Simulation summary

linear response in r2SCAN gives Mg2AgB3 (space group P-3m1) an e-ph coupling parameter λ from the r²SCAN meta-GGA of 0.50.
Ziman's formula (on r2SCAN's electron-phonon coupling, with PBEsol's spin-orbit correction) gives Sc4RhPt3 (space group Im-3m) (spin-orbit: if heavy) a (1/ρ)(dρ/dT) of the phonon-limited resistivity at 300 K in r2SCAN with any SOC correction of 0.343 % per K.
r2SCAN gives CaMgN (space group C2/m) a volume of 20 Å³/atom.
r2SCAN+U gives Na3CaFe2(PO4)3 (space group C2/c) a modulus of elasticity in shear of 35 GPa and a Young modulus of 93 GPa.
r2SCAN gives Ta6InSb (space group Pm-3) an E_f of -0.1 eV/atom.
G0W0 with the Bethe-Salpeter equation (from r2SCAN) gives SbAs7Cl20 (space group P1) a calculated optical gap E_opt from G_0W_0 plus the Bethe-Salpeter equation of 2.23 eV, a lowest direct excitonic transition energy from G₀W₀ and the Bethe–Salpeter equation of 2.23 eV and a calculated exciton binding energy E_b accounted for in the optical band gap of 1.31 eV.
r2SCAN+D4 predicts that BiAsO3 (space group Pna21) has a static k value of 16.
r2SCAN predicts that the (100) facet of silver(I,III) oxide (space group P42/mmc) has a vacuum work function of 5.8 eV.
phonons alone in PBEsol, with the spins held in order, at 300 K predicts that Fe2Co3Al (space group Cmmm) has an electron-phonon resistivity ρ_e-ph at T = 300 K of 5.48 μΩ-cm and a phonon-limited electron mean free path at 300 K of 26.9 nm.
r2SCAN+U gives Zr2W2O7 (space group Fd-3m) a net magnetic moment μ of 0.0 Bohr magnetons per atom.
r2SCAN+D4 predicts that GeAs2Te2Se2 (space group R-3m) has a modulus of elasticity in shear of 25 GPa and a Young modulus of 62 GPa.
r2SCAN predicts that BaSr3Cu2O6 (space group Pmm2) has a modulus of elasticity in shear of 53 GPa and a Young modulus of 136 GPa.
HSE06 predicts that wurtzite BeSe (space group P63mc) has a calculated E_g of 4.1 eV. In experiments on BeSe (adamantine, F-43m), the band gap is 4.3 eV (300 K).
phonons at Γ and the response to a field (r2SCAN) gives CuSbTe2 (space group Pnma) (temperature: 300, bands: hse06, carriers: holes, doping: 19) an AMSET input static dielectric constant ε_0 of 35.0 and an effective phonon energy for polar optical scattering of 13 meV.
r2SCAN gives Cs2Ni2O3 (space group C2/m) a volume of 25 Å³/atom.
r2SCAN predicts that Si2O3Cl2 (space group I213) has a density of 1.87 g/cc and an atomisation energy per atom of 5.37 eV/atom.